Crystal & Symmetry & Case & Theory & Remark & Result \\
\hline
Ni3Si & Pm-3m & interstitial Si & RPBE + transition-state theory with r²SCAN vibrations & the same calculation in r2SCAN missed its lab check on diffusion in compounds; its lowest form is Si on Ni's site plus Ni interstitial; uses lower magnetic states in which it wasn't relaxed & log10 D$_d$ (D$_d$ in cm²/s, diffusivity of the defect itself, T = 300 °C) -6.0 \\
adsorbed Si atom on Si-terminated OsSi(111) (CsCl structure) & - & bulk-truncated surface, most stable termination & PBEsol + transition-state theory with r²SCAN vibrations & the same calculation in r2SCAN missed its lab check on pure metals' adatoms; this ideal face wouldn't be stable in equilibrium & log10[D$_{defect}$ (cm²/s)] at T = 300 °C -8.6; log₁₀ δD (surface mass transport, cm³/s, 100 °C, stoichiometric) -23.4; log₁₀ δD (surface mass transport, cm³/s, 300 °C, stoichiometric) -19.0; log₁₀ δD (surface mass transport, cm³/s, 400 °C, stoichiometric) -17.7 \\
Sc adatom on L12 Al$_3$Sc(111) (Al/Sc-terminated) & - & ideal bulk-truncated surface & RPBE + transition-state theory with r²SCAN vibrations & the same calculation in r2SCAN missed its lab check on pure metals' adatoms & log10[D$_{defect}$ (cm²/s)] at T = 300 °C -5.4; log₁₀ δD (surface mass transport, cm³/s, 100 °C, stoichiometric) -36.0; log₁₀ δD (surface mass transport, cm³/s, 300 °C, stoichiometric) -26.6; log₁₀ δD (surface mass transport, cm³/s, 400 °C, stoichiometric) -24.1 \\
Ti vacancy on the Si-terminated (111) surface of C54 TiSi$_2$ & - & ideal cut, with a the shortest axis and c the longest & RPBE + transition-state theory with r²SCAN vibrations & the same calculation in r2SCAN missed its lab check on pure metals' adatoms; a lower path may exist; another, rearranged cut of this plane is lower & log10[D$_d$ (cm²/s)] across [$\bar{1}$10] at T = 300 °C -25.7; decimal logarithm of the thickness-weighted surface mass diffusivity δD in cm³/s at 100 °C, across [$\bar{1}$10], in the stoichiometric crystal -58.9; decimal logarithm of the thickness-weighted surface mass diffusivity δD in cm³/s at 300 °C, across [$\bar{1}$10], in the stoichiometric crystal -41.3; decimal logarithm of the thickness-weighted surface mass diffusivity δD in cm³/s at 400 °C, across [$\bar{1}$10], in the stoichiometric crystal -36.5 \\
the Co vacancy on Si-terminated fluorite CoSi2(311) & - & ideal cut, lowest-energy termination & r²SCAN + transition-state theory with r²SCAN vibrations & this method missed its lab check on pure metals' adatoms; the vibrations may not be converged with the k-points; a lower path may exist; a lower form of the defect may exist; may depend on the cell's size; this ideal face wouldn't be stable in equilibrium & log10 of the [0$\bar{1}$1]-direction defect diffusion coefficient in cm²/s at 300 °C -12.5 \\
Mo3Si & Pm-3n & interstitial Mo & r²SCAN + transition-state theory with r²SCAN vibrations & this method missed its lab check on diffusion in compounds; its lowest form is Mo on Si's site plus Si interstitial & log10 D$_d$ (D$_d$ in cm²/s, diffusivity of the defect itself, T = 300 °C) -10.3 \\
Re$_2$Al & I4/mmm & paired Re and Al vacancies & RPBE + transition-state theory with r²SCAN vibrations & the same calculation in r2SCAN missed its lab check on diffusion in compounds; a lower path may exist & base-10 logarithm of the c-axis defect diffusivity in cm²/s at 300 °C -37.8 \\
Pd$_2$Al$_3$ & P$\bar{3}$m1 & Al–vacancy pair on the Pd sublattice & PBEsol + transition-state theory with r²SCAN vibrations & the same calculation in r2SCAN missed its lab check on diffusion in compounds; a lower path may exist & base-10 logarithm of the c-axis defect diffusivity in cm²/s at 300 °C -23.6 \\
W$_5$Si$_3$ & I4/mcm & W–vacancy pair on the Si sublattice & RPBE + transition-state theory with r²SCAN vibrations & the same calculation in r2SCAN missed its lab check on diffusion in compounds; a lower path may exist & base-10 logarithm of the c-axis defect diffusivity in cm²/s at 300 °C -30.8 \\
Cu$_2$Al$_3$ & P$\bar{3}$m1 & aluminum vacancy defect & r²SCAN + transition-state theory with r²SCAN vibrations & this method missed its lab check on diffusion in compounds; its lowest form is Cu vacancy plus Cu on Al's site & log₁₀(D$_d$ / cm² s⁻¹) of the defect itself at 300 °C, perpendicular to the c axis -10.2 \\
Ru2Si & Pnma & Ru vacancy & PBEsol + transition-state theory with r²SCAN vibrations & the same calculation in r2SCAN missed its lab check on diffusion in compounds & lg D of the migrating defect in the [100] direction (a axis), D in cm² s⁻¹, 300 °C -18.8 \\
single scandium adatom on the scandium/silicon-terminated (010) face of CrB-structured ScSi & - & bulk-truncated surface, most stable termination & PBEsol + transition-state theory with r²SCAN vibrations & the same calculation in r2SCAN missed its lab check on pure metals' adatoms; uses lower magnetic states in which it wasn't relaxed & log10[D$_d$ (cm²/s)] across [001] at T = 300 °C -7.6; decimal logarithm of the thickness-weighted surface mass diffusivity δD in cm³/s at 100 °C, across [001], in the stoichiometric crystal -55.9; decimal logarithm of the thickness-weighted surface mass diffusivity δD in cm³/s at 300 °C, across [001], in the stoichiometric crystal -39.6; decimal logarithm of the thickness-weighted surface mass diffusivity δD in cm³/s at 400 °C, across [001], in the stoichiometric crystal -35.1 \\
NiSi2 & Fm-3m & interstitial Si & PBEsol + transition-state theory with r²SCAN vibrations & the same calculation in r2SCAN missed its lab check on diffusion in compounds; its lowest form is Si on Ni's site plus Ni interstitial & log10 D$_d$ (D$_d$ in cm²/s, diffusivity of the defect itself, T = 300 °C) -9.1 \\
the Si vacancy on Si-terminated MnP-type NiSi(011) & - & ideal cut, lowest-energy termination & PBEsol + transition-state theory with r²SCAN vibrations & the same calculation in r2SCAN missed its lab check on pure metals' adatoms; a lower path may exist & log10[D$_d$ (cm²/s)] across [100] at T = 300 °C -12.0; decimal logarithm of the thickness-weighted surface mass diffusivity δD in cm³/s at 100 °C, across [100], in the stoichiometric crystal -36.2; decimal logarithm of the thickness-weighted surface mass diffusivity δD in cm³/s at 300 °C, across [100], in the stoichiometric crystal -26.9; decimal logarithm of the thickness-weighted surface mass diffusivity δD in cm³/s at 400 °C, across [100], in the stoichiometric crystal -24.4 \\
ZrAl & Cmcm & Zr–vacancy pair on the Al sublattice & PBEsol + transition-state theory with r²SCAN vibrations & the same calculation in r2SCAN missed its lab check on diffusion in compounds & lg D of the migrating defect in the [100] direction (a axis), D in cm² s⁻¹, 300 °C -16.5 \\
Al$_5$W & P6$_3$22 & W–vacancy pair on the Al sublattice & RPBE + transition-state theory with r²SCAN vibrations & the same calculation in r2SCAN missed its lab check on diffusion in compounds; a lower path may exist & base-10 logarithm of the c-axis defect diffusivity in cm²/s at 300 °C -21.2 \\
Al$_2$Ca & Fd$\bar{3}$m & aluminum vacancy defect & PBEsol + transition-state theory with r²SCAN vibrations & the same calculation in r2SCAN missed its lab check on diffusion in compounds & log10 D$_d$ (D$_d$ in cm²/s, diffusivity of the defect itself, T = 300 °C) -8.8 \\
adsorbed Si atom on B20 RhSi(110) with Si termination & - & bulk-truncated surface, most stable termination & PBEsol + transition-state theory with r²SCAN vibrations & the same calculation in r2SCAN missed its lab check on pure metals' adatoms & log10[D$_d$ (cm²/s)] across [001] at T = 300 °C -9.5; decimal logarithm of the thickness-weighted surface mass diffusivity δD in cm³/s at 100 °C, across [001], in the stoichiometric crystal -31.9; decimal logarithm of the thickness-weighted surface mass diffusivity δD in cm³/s at 300 °C, across [001], in the stoichiometric crystal -24.0; decimal logarithm of the thickness-weighted surface mass diffusivity δD in cm³/s at 400 °C, across [001], in the stoichiometric crystal -21.7 \\
single vacancy at the (311) surface of face-centered cubic aluminum & - & ideal bulk-truncated surface & r²SCAN + transition-state theory with r²SCAN vibrations & this method missed its lab check on pure metals' adatoms & log10[D$_d$ (cm²/s)] across [0$\bar{1}$1] at T = 300 °C -8.0; log10 of the mass-transport surface diffusion coefficient multiplied by layer thickness (δD, cm³/s) at 100 °C, ⊥ [0$\bar{1}$1] -22.8; log10 of the mass-transport surface diffusion coefficient multiplied by layer thickness (δD, cm³/s) at 300 °C, ⊥ [0$\bar{1}$1] -17.7; log10 of the mass-transport surface diffusion coefficient multiplied by layer thickness (δD, cm³/s) at 400 °C, ⊥ [0$\bar{1}$1] -16.3 \\
Al$_4$Ca & I4/mmm & Al–vacancy pair on the Ca sublattice & RPBE + transition-state theory with r²SCAN vibrations & the same calculation in r2SCAN missed its lab check on diffusion in compounds; a lower path may exist & log₁₀(D$_d$ / cm² s⁻¹) of the defect itself at 300 °C, perpendicular to the c axis -17.1 \\
Rh adatom on Rh-terminated Pnma Rh2Si(100) & - & bulk-truncated surface, most stable termination & PBEsol + transition-state theory with r²SCAN vibrations & the same calculation in r2SCAN missed its lab check on pure metals' adatoms & log10 of the [010]-direction defect diffusion coefficient in cm²/s at 300 °C -12.6; log10 of the surface mass-transport diffusivity δD (cm³/s) at 100 °C along [010], stoichiometric crystal -33.5; log10 of the surface mass-transport diffusivity δD (cm³/s) at 300 °C along [010], stoichiometric crystal -25.2; log10 of the surface mass-transport diffusivity δD (cm³/s) at 400 °C along [010], stoichiometric crystal -22.9 \\
the Al adatom on Al-terminated Cmmm Al2Ti(001) & - & ideal cut, lowest-energy termination, with the a axis shorter than b & PBEsol + transition-state theory with r²SCAN vibrations & the same calculation in r2SCAN missed its lab check on pure metals' adatoms; this ideal face wouldn't be stable in equilibrium & log10 of the [100]-direction defect diffusion coefficient in cm²/s at 300 °C -7.6 \\
TiSi & Pnma & silicon interstitial & PBEsol + transition-state theory with r²SCAN vibrations & the same calculation in r2SCAN missed its lab check on diffusion in compounds & lg D of the migrating defect in the [100] direction (a axis), D in cm² s⁻¹, 300 °C -7.9 \\
adsorbed Ta atom on the Si termination of C40 TaSi$_2$(10$\bar{1}$1) & - & as-cleaved surface cell kept, top atoms shifted to the lowest minimum found & RPBE + transition-state theory with r²SCAN vibrations & the same calculation in r2SCAN missed its lab check on pure metals' adatoms; its lowest form is Ta on Si's site plus Si adatom; a lower path may exist & log10[D$_d$ (cm²/s)] across [010] at T = 300 °C -14.6; decimal logarithm of the thickness-weighted surface mass diffusivity δD in cm³/s at 100 °C, across [010], in the stoichiometric crystal -48.5; decimal logarithm of the thickness-weighted surface mass diffusivity δD in cm³/s at 300 °C, across [010], in the stoichiometric crystal -34.8; decimal logarithm of the thickness-weighted surface mass diffusivity δD in cm³/s at 400 °C, across [010], in the stoichiometric crystal -31.0 \\